{"formula": "AP-stacked WSe2/MoSe2 vdW heterobilayer (bottom → top, AbA CbC)", "case": "sites lettered from the bottom, anions in capitals, strained to a common lattice, in an applied vertical field D/ε0, positive upward, atoms held fixed, steps are vacuum above minus below, without the applied field's own drop", "xc": "rev-vdW-DF2", "remark": "not checked against measurements", "potential step at an applied field of -2 V/nm [mV]": -2313.5, "potential step at an applied field of -1 V/nm [mV]": -1176.1, "potential step at an applied field of -0.4 V/nm [mV]": -493.4, "potential step at an applied field of 0 V/nm [mV]": -38.9, "potential step at an applied field of 0.4 V/nm [mV]": 415.8, "potential step at an applied field of 1 V/nm [mV]": 1097.8}
{"formula": "3-layer-thick MoSe2 nanosheet in AbA/BcB/CaC registry", "case": "bottom-up stacking notation, uppercase anions, clamped-ion calculation in an external out-of-plane field D/ε0 (up is positive), top-minus-bottom vacuum potential difference with the external ramp removed", "xc": "r2SCAN+rVV10", "remark": "not checked against measurements", "potential step at an applied field of -2 V/nm [mV]": -3446.0, "potential step at an applied field of -1 V/nm [mV]": -1771.9, "potential step at an applied field of -0.4 V/nm [mV]": -767.8, "potential step at an applied field of 0 V/nm [mV]": -98.4, "potential step at an applied field of 0.4 V/nm [mV]": 571.1, "potential step at an applied field of 1 V/nm [mV]": 1575.1}
{"formula": "antiparallel-stacked SnSe2 bilayer in the AbC AcB configuration", "case": "bottom-up stacking notation, uppercase anions, clamped-ion calculation in an external out-of-plane field D/ε0 (up is positive), top-minus-bottom vacuum potential difference with the external ramp removed", "xc": "DFT-LDA", "remark": "not checked against measurements", "potential step at an applied field of -2 V/nm [mV]": -2124.5, "potential step at an applied field of -1 V/nm [mV]": -1042.8, "potential step at an applied field of -0.4 V/nm [mV]": -393.9, "potential step at an applied field of 0 V/nm [mV]": 38.7, "potential step at an applied field of 0.4 V/nm [mV]": 471.4, "potential step at an applied field of 1 V/nm [mV]": 1120.2}
{"formula": "α-In2Se3-type monolayer of In2S3 in its polar form", "case": "the polar form is taken with its fourfold metal below and sixfold above, in an applied vertical field D/ε0, positive upward, atoms held fixed, steps are vacuum above minus below, without the applied field's own drop", "xc": "DFT (PBEsol)", "remark": "not checked against measurements", "potential step at an applied field of -2 V/nm [mV]": -3056.0, "potential step at an applied field of -1 V/nm [mV]": -2278.0, "potential step at an applied field of -0.4 V/nm [mV]": -1811.0, "potential step at an applied field of 0 V/nm [mV]": -1499.6, "potential step at an applied field of 0.4 V/nm [mV]": -1188.2, "potential step at an applied field of 1 V/nm [mV]": -720.7}